Computed values

Calculations on Cu substituting for Sc at the coincidence interface of Al3Sc(111) with N-terminated wurtzite AlN(000-1) (one solute atom per 1.16 nm², matched at 4:13 surface cells, rotated by 13.9°, AlN strained by 3.2% and 3.2%) with PBEsol (remark: not checked against measurements; an idealized interface, with no sites tried inside the AlN) yield an E_seg,min (from a substitutional site in bulk Al3Sc, negative if bound) of -1.49 eV.